At the DFT (PBE) level, a ZnCd3Se2Te2(010) slab (Cm, no. 8) (4.4 Å thick layer) shows a mean distance to the closest neighbouring atom of 2.570 Å, a film thickness (nucleus to nucleus) of 3.412 Å and a shortest interatomic contact of 2.398 Å.
At the PBE+D3(BJ) level, a 2D form of SnTiSe4 (P2/m, no. 10) (layer number N = 1) shows a mean distance to the closest neighbouring atom of 2.597 Å, a thickness d from the bottommost to the topmost atom of 3.183 Å, a unit-cell edge length a of 3.593 Å and a unit-cell edge length b of 6.561 Å.
At the DFT (PBEsol) level, a SnCo2V(110) slab (Fm-3m, no. 225) (4.2 Å thick layer) shows a mean distance to the closest neighbouring atom of 2.336 Å, a film thickness (nucleus to nucleus) of 2.854 Å and a shortest interatomic contact of 2.233 Å.
At the DFT (PBE) level, the (100) surface of B3N2As (C2/m) (5.4 Å film) shows a mean distance to the closest neighbouring atom of 1.598 Å, a film thickness (nucleus to nucleus) of 3.678 Å and a shortest interatomic contact of 1.464 Å.
According to DFT (PBEsol), a cubic tantalum carbide(110) slab (11.0 Å thick layer) has a mean distance to the closest neighbouring atom of 2.174 Å, a film thickness (nucleus to nucleus) of 9.473 Å and a shortest interatomic contact of 2.091 Å.
According to DFT (PBE), a cubic palladium diselenide(001) slab (12.5 Å thick layer) has a mean distance to the closest neighbouring atom of 2.479 Å, a film thickness (nucleus to nucleus) of 11.08 Å and a shortest interatomic contact of 2.407 Å.
According to DFT (PBE), a thin (111)-oriented layer of molybdenum (Mo) (approx. thickness 13 Å, Nb instead of the outermost Mo) has a mean distance to the closest neighbouring atom of 2.642 Å, a thickness d from the bottommost to the topmost atom of 11.55 Å and a substituent–host nearest-neighbor distance in the film of 2.604 Å.
According to DFT (PBE), the (11-20) surface of KCaCO3F (P-6m2) (7.7 Å film) has a mean distance to the closest neighbouring atom of 1.781 Å, a film thickness (nucleus to nucleus) of 7.252 Å and a shortest interatomic contact of 1.268 Å.
At the r2SCAN meta-GGA level, a Ru2NbTa(110) slab (P4/mmm, no. 123) (4.3 Å thick layer) shows a mean distance to the closest neighbouring atom of 2.617 Å, a film thickness (nucleus to nucleus) of 2.177 Å and a shortest interatomic contact of 2.606 Å.
At the DFT (PBEsol) level, a NiFeB2(010) slab (Pmc21, no. 26) (11.7 Å thick layer) shows a mean distance to the closest neighbouring atom of 1.924 Å, a film thickness (nucleus to nucleus) of 10.56 Å and a shortest interatomic contact of 1.691 Å.
According to PBE+D3(BJ), a sheet of SnO (Pmn21) (1 layer) has a mean distance to the closest neighbouring atom of 2.149 Å, a thickness d from the bottommost to the topmost atom of 2.682 Å, a unit-cell edge length a of 3.381 Å and a unit-cell edge length b of 3.881 Å.
At the r²SCAN+D3(BJ) level, a sheet of 4H-CdI2 (P63mc) (2 layers) shows a mean distance to the closest neighbouring atom of 3.002 Å, a thickness d from the bottommost to the topmost atom of 10.39 Å and a mean layer spacing of 6.942 Å.